Calculations on CsLi2Sb (space group Fm-3m) with PBE+D4 yield a wavenumber of the lowest-lying optical phonon at the Brillouin zone centre (negative if imaginary) of 67.79 cm^-1. Calculations on GeSi2 (space group P3m1) (-0.8% biaxial strain in the (11-20) plane) with Tersoff (force field) yield a wavenumber of the lowest-lying optical phonon at the Brillouin zone centre (negative if imaginary) of 105.2 cm^-1. With EAM (force field), we obtain for gamma-CuTi-type ZrAg (under biaxial strain of -1.5% in the (100) plane) a wavenumber of the lowest-lying optical phonon at the Brillouin zone centre (negative if imaginary) of 114.5 cm^-1. With SevenNet-l3i5 (machine-learned potential), we obtain for N6 Nb3 Ti2 V1 (space group No. 156) a wavenumber of the lowest-lying optical phonon at the Brillouin zone centre (negative if imaginary) of 72.03 cm^-1. Calculations on Al2 As5 B2 Ga1 (space group No. 44) ([100] axis strained uniaxially by -1%) with r²SCAN yield a wavenumber of the lowest-lying optical phonon at the Brillouin zone centre (negative if imaginary) of 72.28 cm^-1. Calculations on Ba1 Hf1 N2 (space group No. 160) (under biaxial strain of +1.2% in the (0001) plane) with PBEsol yield a wavenumber of the lowest-lying optical phonon at the Brillouin zone centre (negative if imaginary) of 72.26 cm^-1 and a ⟨ε_∞⟩ of 7.082. Calculations on 2H-CuGaO2 (space group No. 194) with PET-MAD-S 1.6 (machine-learned potential) yield a wavenumber of the lowest-lying optical phonon at the Brillouin zone centre (negative if imaginary) of 55.78 cm^-1. Calculations on Nb2VCN2 (space group P-3m1) with SevenNet-0 (machine-learned potential) yield a wavenumber of the lowest-lying optical phonon at the Brillouin zone centre (negative if imaginary) of 84.49 cm^-1.